Calculations on the homogeneous gas-phase protolytic reaction between W(CH$_{3}$)$_{6}$ and CH$_{3}$OH producing W(CH$_{3}$O)(CH$_{3}$)$_{5}$ and CH$_{4}$ with transition-state theory with Eckart tunneling on PBE0-D3(BJ)//ωB97X-D3(BJ) (remark: the same calculation in ωB97M-V missed its lab check on rates) yield a log10 of the bimolecular rate constant in cm³/(molecule·s) at 100 °C (high-pressure limit) of -21.6, a log10 of the bimolecular rate constant in cm³/(molecule·s) at 200 °C (high-pressure limit) of -20.4, a log10 of the bimolecular rate constant in cm³/(molecule·s) at 300 °C (high-pressure limit) of -19.5 and a log10 of the bimolecular rate constant in cm³/(molecule·s) at 400 °C (high-pressure limit) of -18.8.
Calculations on the gas-phase ligand exchange ScBr3 + SiH2I2 → ScBr2I + SiH2BrI with transition-state theory with Eckart tunneling on PBE0-D3(BJ)//ωB97X-D3(BJ) (remark: not checked against measurements) yield a log10 of the bimolecular rate constant in cm³/(molecule·s) at 100 °C (high-pressure limit) of -16.2, a log10 of the bimolecular rate constant in cm³/(molecule·s) at 200 °C (high-pressure limit) of -16.0, a log10 of the bimolecular rate constant in cm³/(molecule·s) at 300 °C (high-pressure limit) of -15.9 and a log10 of the bimolecular rate constant in cm³/(molecule·s) at 400 °C (high-pressure limit) of -15.8.
With transition-state theory with Eckart tunneling on PW6B95-D3(BJ)//ωB97X-D3(BJ), we obtain for the gas-phase ligand exchange Ta((CH3)3CN)(N(CH3)2)3 + SiH2Cl2 → Ta((CH3)3CN)(N(CH3)2)2Cl + SiH2ClN(CH3)2 (remark: not checked against measurements; overstated, as the saddle lies below the reactants) a log10 of the bimolecular rate constant in cm³/(molecule·s) at 100 °C (high-pressure limit) of -15.8, a log10 of the bimolecular rate constant in cm³/(molecule·s) at 200 °C (high-pressure limit) of -16.0, a log10 of the bimolecular rate constant in cm³/(molecule·s) at 300 °C (high-pressure limit) of -16.0 and a log10 of the bimolecular rate constant in cm³/(molecule·s) at 400 °C (high-pressure limit) of -16.1.
With transition-state theory with Eckart tunneling on r2SCAN-D4//ωB97X-D3(BJ), we obtain for the gas-phase protolysis Ni(EtCp)2 + CH3OH → Ni(CH3O)(EtCp) + EtCpH (EtCpH: 1-ethylcyclopentadiene) (remark: the same calculation in ωB97M-V missed its lab check on rates) a log10 of the bimolecular rate constant in cm³/(molecule·s) at 100 °C (high-pressure limit) of -24.9, a log10 of the bimolecular rate constant in cm³/(molecule·s) at 200 °C (high-pressure limit) of -22.8, a log10 of the bimolecular rate constant in cm³/(molecule·s) at 300 °C (high-pressure limit) of -21.3 and a log10 of the bimolecular rate constant in cm³/(molecule·s) at 400 °C (high-pressure limit) of -20.3.
Calculations on the gas-phase reaction of Ta(N(CH$_{3}$)$_{2}$)5 with Si$_{2}$H$_{6}$ to form Ta(N(CH$_{3}$)$_{2}$)4(SiH$_{3}$) and SiH$_{3}$N(CH$_{3}$)$_{2}$ with transition-state theory with Eckart tunneling on PW6B95-D3(BJ)//ωB97X-D3(BJ) (remark: not checked against measurements) yield a log10 of the bimolecular rate constant in cm³/(molecule·s) at 100 °C (high-pressure limit) of -28.7, a log10 of the bimolecular rate constant in cm³/(molecule·s) at 200 °C (high-pressure limit) of -26.2, a log10 of the bimolecular rate constant in cm³/(molecule·s) at 300 °C (high-pressure limit) of -24.6 and a log10 of the bimolecular rate constant in cm³/(molecule·s) at 400 °C (high-pressure limit) of -23.4.
With transition-state theory with Eckart tunneling on CCSD(T)//ωB97X-D3(BJ), we obtain for the bimolecular gas-phase exchange TiF$_{4}$ + In(CH$_{3}$)$_{3}$ → Ti(CH$_{3}$)F$_{3}$ + In(CH$_{3}$)$_{2}$F (remark: not checked against measurements; a lower saddle may exist; overstated, as the saddle lies below the reactants; its basis overbinds saddles with such heavy atoms, so the barrier is probably too low) a log10 of the bimolecular rate constant in cm³/(molecule·s) at 100 °C (high-pressure limit) of -18.3, a log10 of the bimolecular rate constant in cm³/(molecule·s) at 200 °C (high-pressure limit) of -16.2, a log10 of the bimolecular rate constant in cm³/(molecule·s) at 300 °C (high-pressure limit) of -15.0 and a log10 of the bimolecular rate constant in cm³/(molecule·s) at 400 °C (high-pressure limit) of -14.4.
Calculations on the homogeneous gas-phase protolytic reaction between WF$_{3}$I$_{3}$ and HI producing WF$_{2}$I$_{4}$ and HF with transition-state theory with Eckart tunneling on PBE0-D3(BJ)//ωB97X-D3(BJ) (remark: the same calculation in ωB97M-V missed its lab check on rates) yield a log10 of the bimolecular rate constant in cm³/(molecule·s) at 100 °C (high-pressure limit) of -24.6, a log10 of the bimolecular rate constant in cm³/(molecule·s) at 200 °C (high-pressure limit) of -22.4, a log10 of the bimolecular rate constant in cm³/(molecule·s) at 300 °C (high-pressure limit) of -21.0 and a log10 of the bimolecular rate constant in cm³/(molecule·s) at 400 °C (high-pressure limit) of -20.0.
With transition-state theory with Eckart tunneling on r2SCAN-D4//ωB97X-D3(BJ), we obtain for the gas-phase abstraction reaction of O atoms with Si(CH$_{3}$)$_{4}$ to give Si(CH$_{2}$)(CH$_{3}$)$_{3}$ and OH a log10 of the bimolecular rate constant in cm³/(molecule·s) at 100 °C (high-pressure limit) of -9.3, a log10 of the bimolecular rate constant in cm³/(molecule·s) at 200 °C (high-pressure limit) of -9.3, a log10 of the bimolecular rate constant in cm³/(molecule·s) at 300 °C (high-pressure limit) of -9.4 and a log10 of the bimolecular rate constant in cm³/(molecule·s) at 400 °C (high-pressure limit) of -9.6.
Calculations on the gas-phase ligand-exchange reaction Ti(CH3)Cl3 + AlCl3 → TiCl4 + Al(CH3)Cl2 with transition-state theory with Eckart tunneling on PBE0-D3(BJ)//ωB97X-D3(BJ) (remark: not checked against measurements; overstated, as the saddle lies below the reactants) yield a log10 of the bimolecular rate constant in cm³/(molecule·s) at 100 °C (high-pressure limit) of -14.4, a log10 of the bimolecular rate constant in cm³/(molecule·s) at 200 °C (high-pressure limit) of -14.5, a log10 of the bimolecular rate constant in cm³/(molecule·s) at 300 °C (high-pressure limit) of -14.6 and a log10 of the bimolecular rate constant in cm³/(molecule·s) at 400 °C (high-pressure limit) of -14.6.
Calculations on WO$_{2}$Cl$_{2}$(g) + HN(CH$_{3}$)$_{2}$(g) → WO$_{2}$(N(CH$_{3}$)$_{2}$)Cl(g) + HCl(g) with transition-state theory with Eckart tunneling on CCSD(T)//ωB97X-D3(BJ) (remark: the same calculation in ωB97M-V missed its lab check on rates; its basis overbinds saddles with such heavy atoms, so the barrier is probably too low) yield a log10 of the bimolecular rate constant in cm³/(molecule·s) at 100 °C (high-pressure limit) of -19.3, a log10 of the bimolecular rate constant in cm³/(molecule·s) at 200 °C (high-pressure limit) of -18.3, a log10 of the bimolecular rate constant in cm³/(molecule·s) at 300 °C (high-pressure limit) of -17.6 and a log10 of the bimolecular rate constant in cm³/(molecule·s) at 400 °C (high-pressure limit) of -17.1.
With transition-state theory with Eckart tunneling on PBE0-D3(BJ)//ωB97X-D3(BJ), we obtain for the homogeneous gas-phase protolytic reaction between GeH$_{2}$(NH$_{2}$)$_{2}$ and NH$_{3}$ producing GeH(NH$_{2}$)$_{3}$ and H$_{2}$ (remark: the same calculation in ωB97M-V missed its lab check on rates) a log10 of the bimolecular rate constant in cm³/(molecule·s) at 100 °C (high-pressure limit) of -34.7, a log10 of the bimolecular rate constant in cm³/(molecule·s) at 200 °C (high-pressure limit) of -30.4, a log10 of the bimolecular rate constant in cm³/(molecule·s) at 300 °C (high-pressure limit) of -27.6 and a log10 of the bimolecular rate constant in cm³/(molecule·s) at 400 °C (high-pressure limit) of -25.5.
With transition-state theory with Eckart tunneling on PW6B95-D3(BJ)//ωB97X-D3(BJ), we obtain for the insertion channel of the gas-phase SiF$_{2}$ + YCl$_{3}$ reaction leading to Y(SiClF$_{2}$)Cl$_{2}$ (remark: the same calculation in ωB97M-V missed its lab check on rates; overstated, as the saddle lies below the reactants; may be far slower at low pressure) a log10 of the bimolecular rate constant in cm³/(molecule·s) at 100 °C (high-pressure limit) of -11.2, a log10 of the bimolecular rate constant in cm³/(molecule·s) at 200 °C (high-pressure limit) of -11.9, a log10 of the bimolecular rate constant in cm³/(molecule·s) at 300 °C (high-pressure limit) of -12.3 and a log10 of the bimolecular rate constant in cm³/(molecule·s) at 400 °C (high-pressure limit) of -12.5.